When monoclinic Hf2Na2Te6U in No. 12 is calculated with r²SCAN+rVV10, the Fermi-level density of states is 0.35 per eV per atom.

When tetragonal lead diselenide in No. 140 is calculated with r²SCAN+rVV10, the Fermi-level density of states is 0.012 per eV per atom.